DFT results

According to ωB97X-D3(BJ), gaseous As(SMe)3⁺ (doublet, cation of: tris(methanethiolato)arsine) has an arsenic–sulfur distance (centre to ligand) of 2.157 Å and a S–As–S valence angle of 107 °.